First-principles data

According to LDA, Au2Cs3Br in Immm, No. 71 has a harmonic average of the effective mass of holes over crystal directions of 0.665 m₀.
According to MS-PBEl, Au3AgBa4Sb4 in C2, No. 5 (remark: doubtful: it includes the strain energy of another functional's geometry) has a heat of formation of -0.9 eV atom⁻¹.
According to mBEEF, Cd4BeTe5 in I-4, No. 82 has a heat of formation of -0.5 eV atom⁻¹.
At the HSE level, AuIrMoV in Pmmm, No. 47 shows a mean atomic volume of 15 Å³/atom.
According to GGA-PBEsol, GaAlCu4S6 in Cm, No. 8 (+1.2% biaxial strain in the (001) plane) has a DOS within ~0.4 eV of EF of 0.499 states/eV per atom, an energy relative to the unstrained structure of 2.448 meV per atom and an avg. in-plane stress (+ = tension) of 1.857 GPa.
According to r²SCAN, Ni2PtRu3 in P3m1, No. 156 has an elastic modulus C13 of 174.4 GPa, an elastic modulus C33 of 395.5 GPa, an elastic modulus C44 of 93.17 GPa, a maximum atom-resolved spin moment of 0.988 Bohr magnetons, a VRH Poisson's ratio of 0.307 and an aggregate compressional wave velocity VP of 5.690 km s⁻¹.
At the HISS level, BaSr3Mg2Sb2As2 in Cm (remark: doubtful) shows a conduction-band effective mass of 0.21 m₀.
According to revTPSS, PbZr3O8 in C222, No. 21 (remark: doubtful) has a harmonic average of the effective mass of holes over crystal directions of 3.078 m₀.